First-principles data

crystal, case, theory, remark, "activation enthalpy at 298 K (from separated reactants, singlet path) [kJ/mol]"
gas-phase reaction Si(CH3)3(OCH3) + SiF(OSiH3)3 → SiF(CH3)3 + Si(OCH3)(OSiH3)3, second reactant: a molecular model of a fluoride; surface modeled: silica, PW6B95-D3(BJ)//ωB97X-D3(BJ), not checked against measurements, 82.2